First-principles data

An O vacancy holding one H (charge 0; as H on metal; the missing O was bonded to 3 In; nearest metals In at 2.1 Å, In at 2.2 Å, In at 2.8 Å, In at 3.5 Å and Zn at 3.6 Å) in amorphous InZnO_x (In/Zn = 1/5) was studied in LAK on r²SCAN geometries (remark: not checked against measurements; a learned potential made the glass; it may ionize in a larger cell; this form is never the stable one in HSE06), where its standard deviation of the whole ESR pattern from In, Ga and H hyperfine splittings equals 671.2 mT, its standard deviation of the whole ESR pattern from In, Ga and H hyperfine splittings (without the nucleus that adds most) equals 5.7 mT and its participation ratio of the spin (as a share of a cell of about 150 atoms) equals 0.032.

the gas-phase oxidative addition Mo(EtCp)2 + NH3 → MoH(EtCp)2(NH2) was studied in ωB97M-V//ωB97X-D3(BJ) (remark: this method missed its lab check on activation energies), where its activation enthalpy at 298 K (from separated reactants, singlet path) equals 74.2 kJ/mol.

Within r2SCAN, Ga_N in tetragonal N3Ta4 (space group No. 139) (NaCl-type lattice with ordered vacancies, most favourable of the nonequivalent sites) (remark: not checked against measurements; the ideal crystal is unstable in this method) is found to have a solution energy (against bulk Ga and N2) of 6.53 eV.

Within HSE06, molybdenum on the aluminum site near the interface of a-Al2O3 on a-InGaZnO4 (4-coordinated site (all O) in amorphous Al2O3, 0.6 Å away from interface 2) (remark: one site in one model; shallow levels aren't counted; includes a wider rearrangement of the stack) is found to have a stable charge with the Fermi level at the VBM of amorphous InGaZnO4 of 3 e and a stable charge with the Fermi level at the CBM of amorphous InGaZnO4 of 2 e.

Within transition-state theory on RPBE//r²SCAN+rVV10, the etch step (*Ge)2(*GeH)Ge(OH) + HBr(g) → (*Ge)2(*GeH)GeBr + H2O(g) (HBr replacing OH) on Ge(100)-2×1 with each dimer capped by one OH and one H and all OH aligned along one side of the row (Ge centre, initial d(Ge–O) = 1.80 Å, d(Ge–Ge) = 2.44, 2.45, 2.52 Å, breaking the bond initially 1.80 Å long, 1.28 nm² cell) (remark: r2SCAN+rVV10 missed its lab check on barriers; a higher saddle may lie on the way; the saddle covers only a later part of the step) is found to have a log10 of the rate of crossing the barrier in s⁻¹ (from the gas at 1 Torr, per free site, 600 °C) of 2.7.

Within harmonic transition-state theory on rev-vdW-DF2, the reaction RuCp2* → Ru(cyclo[CCHCHCHCH])(Cp)* + H* on Ru(10-15) precovered with 8.9 NH per nm² (periodic surface cell of 1.69 square nanometres) (remark: this method missed its lab check on clean surfaces' barriers; any barrier to entering the layer is left out; may be too fast, as any rise to the separated fragments isn't counted) is found to have a log10 of the reaction probability per collision from the gas (300 °C, if the layer doesn't block it) of -1.5.

Within PBEsol, the band of the skeletal bend at N bonded to two C and Hf (mixed with the skeletal bend at Hf bonded to five N; 3 modes per cell) at the reacting site after the step N-H* + Hf(NEtMe)4 → N-Hf(NEtMe)3* + HNEtMe on β-Si3N4(0001) surface terminated with 6.0 NH2 and 6.0 NH per nm² (slab model with a cell area of 1.5 nm²) (remark: not checked against measurements; the product may have lower forms) is found to have an infrared intensity (per cell, field normal to the surface) of 4.7 km/mol.

Within r2SCAN, NiGe (space group Pnma) (MnP-type structure, axes b < a < c, in shear on (010) along [001], other stresses relaxed) is found to have a strain energy (at 10.5% shear strain) of 28.5 meV/atom.

The reaction Si-O + NH3 → Si-NH2 + H-O of one molecule with one Si-O bond in glassy SiO2 of low density (attack on Si bonded to 4 O, cleaving one typical 1.63 Å bond to O that bridges 2 Si at 136°) was studied in rev-vdW-DF2 on r²SCAN+rVV10 geometries (remark: the same calculation in r2SCAN+rVV10 missed its lab check on reaction energies; the glass is a bond-switching model), where its reaction energy (from the free gas and the empty glass, negative if favourable) equals 0.86 eV.

An O atom (bonded to 2 Ga and 2 Zn; 2.43 Å from the defect) at an O vacancy holding one H (charge -1; as H on metal; the missing O was bonded to 2 Ga and 1 Zn; nearest metals Ga at 1.4 Å, Zn at 1.9 Å, Ga at 2.3 Å, Ga at 3.0 Å and Zn at 3.4 Å) in InGaZnO4 in the amorphous phase was studied in r2SCAN (remark: such values missed their lab check; a learned potential made the glass; it may ionize in a larger cell; metals trap two of the electrons, and in HSE06 such forms are almost never as stable as charge +1), where its quadrupole coupling C_Q of ¹⁷O equals 2.10 MHz and its field-gradient asymmetry η equals 0.46.

The band of the symmetric Si-H stretch of SiH3 bonded to Si (one mode per cell) at the reacting site after the step Si2H6(g) → SiH3* + SiH3* (at two bonded surface atoms (bare Si and bare Ge)) on otherwise H-covered Si(110) (1.3 nm² cell) was studied in rev-vdW-DF2 (remark: not checked against measurements; the product may have lower forms), where its infrared intensity (per cell, field normal to the surface) equals 5.9 km/mol.

Si-site Sn at the C core of the vacancy-type Frank partial dislocation in hexagonal CSi (space group No. 186) (4H polytype, b = 1/4[0001], line direction ⟨11-20⟩, fault plane (0001), lowest-energy core found, one defect every 12.3 Å along the line) was studied in r2SCAN (remark: this method missed its lab check in Si), where its binding energy to the dislocation (positive if they attract, charge 0) equals 1.44 eV.

An O atom (bonded to 2 In and 1 Ga; 3.78 Å from the defect) at an O vacancy (charge 0; the missing O was bonded to 2 In, 1 Ga and 1 Zn; nearest metals In at 1.7 Å, Ga at 1.8 Å, Zn at 2.2 Å, In at 2.4 Å and In at 3.4 Å) in amorphous indium gallium zinc oxide with an atomic ratio of In:Ga:Zn = 3:2:1 was studied in HSE06 on r²SCAN geometries (remark: such values missed their lab check; a learned potential made the glass), where its quadrupole coupling C_Q of ¹⁷O equals 5.13 MHz.

Within RPBE on rescaled rev-vdW-DF2 geometries, a single Ir dopant replacing a host atom 3.7 Å under the Cu(110) surface (remark: the same calculation in rev-vdW-DF2 missed its lab check on pure metals) is found to have a substitution energy (Ir taken from solid Ir, Cu returned to solid Cu) of 0.19 eV.

the reactant complex of the gas-phase abstraction Zn(C2H5)2 + NH2 → Zn(CH3CH)(C2H5) + NH3 (doublet) was studied in ωB97X-D3(BJ), where its C-H distance (bond that the reaction breaks) equals 1.10 Å, its C-H Mayer bond order (bond that the reaction breaks) equals 0.96, its N-H distance (bond that the reaction forms) equals 3.09 Å and its N-H Mayer bond order (bond that the reaction forms) equals 0.00.

a near-interface V_As in a pseudomorphic In0.5Al0.5As/In0.5Ga0.5As(001) heterostructure (6.6 Å deep in In0.5Ga0.5As from interface 1, site coordinated by 2 Ga and 2 In) was studied in HISS (remark: one site in one model; one charge is only metastable; not converged with the cell's size; the same calculation in HSE06 missed its lab check), where its transition level above valence band of In0.5Ga0.5As (+1/-1) equals 0.97 eV, its transition level above valence band of In0.5Ga0.5As (0/-1) equals 0.95 eV and its transition level above valence band of In0.5Ga0.5As (-1/-2) equals 1.42 eV.

Within r2SCAN, an excess W atom in non-crystalline Zr2Al2O7 (charge state +5, averaged over cells) (remark: a learned potential made the glass) is found to have a Bader charge of W (at the start of migration) of 2.83 e, a net spin moment (at the start of migration) of 1 μB, a distance from W to its nearest atom (at the start of migration) of 1.87 Å and a strain energy of the glass (at the start of migration) of 13.83 eV.

Within r2SCAN, theta-phase CuAl2, (112)[1-10] symmetric tilt GB, Cl on Cu site (solute on the roomiest Cu site, 0.83 nm² of boundary per solute atom) (remark: not checked against measurements; the solute relaxes over 1 Å off that site) is found to have a segregation energy from its most stable form, off the lattice sites beside an empty Cu site, in bulk CuAl2 (negative if bound) of -1.18 eV.

Within HSE06, the Sc_Hf–Sc_Hf complex in monoclinic HfO2 (space group No. 14) (charge -1, spin 1/2, about C1 symmetry, nucleus: O with 2 Hf at 2.01 to 2.03 Å and 1 Sc at 2.15 Å, 2.77 Å from the atom with the most spin) (remark: this charge is never the stable one) is found to have a principal ¹⁷O hyperfine value (smallest in size) of 0.94 MHz, a principal ¹⁷O hyperfine value (middle in size) of 1.19 MHz, a principal ¹⁷O hyperfine value (largest in size) of -10.0 MHz and a core-polarization part of the isotropic ¹⁷O hyperfine coupling of 2.92 MHz.

Within PW6B95-D3(BJ)//ωB97X-D3(BJ), the gas-phase ligand substitution of IrCl3 with SiH3N(CH3)2, giving Ir(N(CH3)2)Cl2 and releasing SiH3Cl (remark: not checked against measurements; strong spin-orbit coupling is left out) is found to have an activation enthalpy at 298 K (from separated reactants, singlet path) of -55.9 kJ/mol.

GaAlAs2 (P-4m2) at a substitutional Se doping level of 1.4×10²¹/cm³ (6.25% of As positions) (ordered-alloy model without spin-orbit coupling, periodic arrangement of neutral dopant atoms, undoped bulk r2SCAN cell dimensions) was studied in r2SCAN (remark: not checked against measurements), where its dopant scattering potential for electrons (rms matrix element times cell volume, between states 1.11 Å⁻¹ apart and 0.00 eV from the band edge) equals 40 eV Å³.

Within LAK ΔSCF on r²SCAN geometries, an O atom (of a hydroxyl; neighbours In at 2.24 Å (which has 3 O), In at 2.29 Å (5 O), In at 2.33 Å (7 O); H at 0.994 Å; 0.99 Å from the defect) at interstitial H (charge -1; as a hydroxyl; nearest metals In at 2.6 Å, In at 2.6 Å, In at 2.6 Å, Ga at 2.8 Å and In at 2.9 Å) in amorphous InGaO_x (In/Ga = 2/1) (remark: a learned potential made the glass; it may ionize in a larger cell; metals trap two of the electrons, and in HSE06 such forms are almost never as stable as charge +1; without the cell's charged background, about 0.2 eV higher per unit of positive charge) is found to have a core-level O 1s binding-energy shift (relative to its element's mean in the defect-free film) of 0.70 eV.

Within BEEF-vdW on rescaled rev-vdW-DF2 geometries, outward hopping of O atoms at the stepped (211) facet of Rh (1.4 O atoms/nm², from the lowest-energy site at a depth of 2.15–4.3 Å to the lowest-energy site within 2.15 Å below the surface) (remark: not checked against measurements; not the effective barrier, as the route passes a lower minimum that would trap the atom) is found to have an energy of the saddle point relative to the starting site (without zero-point energy) of 1.12 eV.

the reaction CO* → C* + O* on Al/Co-terminated CoAl(110) precovered with 6.6 CO per nm² (periodic surface cell of 0.91 square nanometres) was studied in rev-vdW-DF2 (remark: this method missed its lab check on clean surfaces' barriers; the layer rearranges into a higher form than its reference, and a lower one may exist; any barrier to entering the layer is left out), where its energy of the transition state relative to the gas-phase reactant equals 0.04 eV.